formula  symmetry  system  functional  result
MnP-type PdGe  Pnma  strained +2.4% in shear between [100] and [001]  PBE  mean distance to the nearest neighbour 2.523 Å; shortest distance from Pd to its first shell of neighbours 2.500 Å; longest distance from Pd to its first shell of neighbours 3.055 Å
TaTiC2  P4/mmm  P = 5 GPa  PBEsol  change in volume -1.557 %
Mg3Ge  P6_3/m  -  PBEsol  lattice constant a 6.402 Å; lattice constant c 4.590 Å; density 2.967 g/cm³; mean distance to the nearest neighbour 2.787 Å
NbZr2SiO8  I-4  -  SevenNet-0 (machine-learned potential)  energy of formation -2.94 eV/atom